{"formula": "Zn₂SnO₄ (P₄₁₂₂) containing 7.7×10²⁰ cm⁻³ substitutional Mo on Sn sites (6.25% site fraction)", "case": "neutral dopants arranged periodically, fixed undoped r2SCAN cell, without spin-orbit interaction", "xc": "DFT-r2SCAN", "remark": "not checked against measurements", "theoretical Mo d in-gap level position (majority spin, mean) relative to the valence band maximum [eV]": 1.77, "theoretical bottom of the majority-spin Mo d level in the gap, above the valence band edge [eV]": 1.68, "theoretical upper edge of the majority-spin Mo d in-gap level relative to the VBM [eV]": 1.86, "percent occupancy of the majority-spin Mo d level in the forbidden gap [%]": 100, "localisation on the Mo atom of the majority-spin in-gap Mo d band [%]": 73}